Computed values

According to HSE06, ordered CdSe₀.₅S₀.₅ (space group R3m, No. 160) (temperature: 300) has a κ_L along c at room temperature (HSE06, phonon BTE) of 10.59 W/m-K. According to HSE06, SnGe₂O₆ (space group P4₂/mnm, No. 136) (temperature: 300, grain: 20) has a κ_L along c at room temperature (HSE06, phonon BTE) of 28.46 W/m-K. According to HSE06, 2H-LiTaSe2 (space group P63/mmc) (temperature: 300) has a κ_L along c at room temperature (HSE06, phonon BTE) of 2.44 W/m-K. At the HSE06 level, cesium metatantalate (CsTaO₃) (space group R-3, No. 148) (temperature: 300) shows a κ_L along c at room temperature (HSE06, phonon BTE) of 0.62 W/m-K. At the HSE06 level, yttrium orthoscandate (YScO₃) (space group P6₃cm, No. 185) (temperature: 300) shows a κ_L along c at room temperature (HSE06, phonon BTE) of 10.44 W/m-K. Measurements on YScO3 (cubic sesquioxide, Ia-3) find a thermal conductivity of 4.1 W/(m K) (single crystal, undoped). At the HSE06 level, BeB₂S₄ (space group I-4, No. 82) (temperature: 300, grain: 20) shows a κ_L along c at room temperature (HSE06, phonon BTE) of 77.12 W/m-K. At the HSE06 level, MgTa2O4 (space group Pnnm) (temperature: 300, grain: 20) shows a κ_L along c at room temperature (HSE06, phonon BTE) of 54.94 W/m-K. At the HSE06 level, 3C-aluminium nitride (temperature: 300) shows a κ_L along c at room temperature (HSE06, phonon BTE) of 313.58 W/m-K. As measured, AlN (hexagonal, P63mc) has a thermal conductivity of 285 W/(m K). At the HSE06 level, K7Ba5Cu7O12 (space group Cm) (temperature: 300) shows a κ_L along c at room temperature (HSE06, phonon BTE) of 1.45 W/m-K. According to HSE06, RbZnIn₂P₃ (space group P4₂/mmc, No. 131) (temperature: 300) has a κ_L along c at room temperature (HSE06, phonon BTE) of 1.21 W/m-K. According to HSE06, AlSi2C2N (space group P63mc) (temperature: 300) has a κ_L along c at room temperature (HSE06, phonon BTE) of 206.86 W/m-K. According to HSE06, strontium molybdate(VI) (SrMoO₄) (space group P2₁/c, No. 14) (temperature: 300) has a κ_L along c at room temperature (HSE06, phonon BTE) of 1.03 W/m-K. Experimentally, SrMoO4 (tetragonal, I41/a) has a thermal conductivity of 4.2 W/(m K) (single crystal, along c, 300 K).